Simulation summary

HSE06-D3(BJ)//r2SCAN+rVV10 predicts that HfCl4 adsorbed on a full inhibitor layer of pinacolborane (bound by HBpin + H* → BC6H12O2* + H2; 3.3 per nm²) on amorphous HfO2 surface bearing 6.7 OH groups per nm² (cell footprint 1.19 nm²) (remark: not checked against measurements; one patch of a glass that a learned potential made) has an energy of molecular adsorption, with negative values meaning bound of -0.52 eV.
r2SCAN+rVV10 predicts that tricarbonyl(trimethylenemethane)ruthenium adsorbed on a full inhibitor layer of butylsilane (bound by SiH3(nBu) → SiC4H10* + H2; 6.3 per nm²), less one molecule per cell, on Ru(0001) (clean surface) (cell footprint 1.57 nm²) (remark: the reference layer relaxed to a lower form) has a nearest-neighbor distance from the molecule's C to inhibitor H of 2.68 angstrom, a height of the precursor Ru atom above the topmost heavy atom of the undisturbed layer of 2.9 angstrom and a net Bader charge of the adsorbed molecule of -0.01 e.
rev-vdW-DF2//r2SCAN+rVV10 gives the reaction MoOF3* + H2 → MoHF3(OH)* on TiN(111) with 1 ML of O in the next N positions and H on 1/3 of the O, holding the O-MoOF3* left by O-H* + MoOF4 → O-MoOF3* + HF (cell footprint 0.93 nm²) (remark: not checked against measurements) a transition-state energy relative to the adsorbed state of 1.70 eV, a transition-state level, with the zero of energy at the separated reactants of 1.59 eV and a ΔE_rxn (separated reactants → adsorbed products, surface annealed) of 0.88 eV.
HSE06-D3(BJ)//r2SCAN+rVV10 gives the reaction O-[C3H9Si]* + Ru(EtCp)(NC4H4) → O-Ru(NC4H4)* + [C3H9Si]EtCp (Ru(EtCp)(NC4H4) = (ethylcyclopentadienyl)(pyrrolyl)ruthenium) at a full inhibitor layer of (dimethylamino)trimethylsilane (bound by SiMe3(NMe2) + H* → SiC3H9* + C2H7N; 2.8 per nm²), less one molecule per cell, on amorphous SiO2 surface bearing 4.1 OH groups per nm² (cell footprint 1.45 nm²) (remark: not checked against measurements; one patch of a glass that a learned potential made; the slab has a lower form) a reaction energy from the separated reactants to the adsorbed products of 2.78 eV and an overall energy change of reaction from isolated reactants to isolated products of 3.67 eV.
optB88-vdW//r2SCAN+rVV10 predicts that the reaction Zr(NMe2)4 → C8H23N4Zr* + H* (by C-H scission; Zr(NMe2)4 = tetrakis(dimethylamido)zirconium) at a full inhibitor layer of aniline (bound by aniline → C6H6N* + ½ H2; 2.7 per nm²), less one molecule per cell, on W(110) (clean surface) (cell footprint 1.48 nm²) (remark: not checked against measurements) has a transition-state level, with the zero of energy at the separated reactants of -0.41 eV, a change in transition-state energy on inhibition, inhibited minus uninhibited, most favourable site on each surface of 2.67 eV and a reaction energy from the separated reactants to the adsorbed products of -1.51 eV.
RPBE//r2SCAN+rVV10 predicts that the reaction SiC4H11* → C4H9* + SiH* + H* at a full inhibitor layer of butylsilane (bound by SiH3(nBu) → SiC4H11* + ½ H2; 6.1 per nm²) on bare Cu(111) (1.48 nm² cell) (remark: r2SCAN+rVV10 missed its lab check on layers' densities and losses; other bonds change too; the products may lie far above their lowest places) has a ΔE_rxn to the adsorbed products of 1.46 eV.